LaMn2Al2 (I4/mmm) was studied in r²SCAN, where its ΔH_f equals -0.25 eV per atom.

Within r2SCAN+rVV10, Cd2CsSb2 (#139) is found to have a volume per atom of 33.8 Å³/atom.

Sr9P5N12 (#2) was studied in HSE06, where its theoretical minimum vertical gap between the valence and conduction bands equals 2.36 eV, its calculated density equals 4.53 g/cm^3 and its E_compound − E_competing phases equals 29 meV per atom.

FeP2O7 (#4) was studied in r²SCAN, where its theoretical minimum vertical gap between the valence and conduction bands equals 0.40 eV.